Calculated properties

Calculations on a Cl atom (bonded to Al, and to Zr of the surface; accepting an H bond from O) of intact adsorbed AlMe2Cl on hydroxylated monoclinic ZrO2(-111), with 4.5 bridging OH per nm² (coverage 0.75 per nm²) with HSE06 ΔSCF on r2SCAN+rVV10 geometries (remark: its lab check passed, but had no case like this; partly dissociated, with a bond stretched by over 18%; a bond of the surface opens) yield an EB(Cl 2p3/2) (adsorbate-free surface E_vac = 0, calibrated to one experimental line) of 202.68 eV.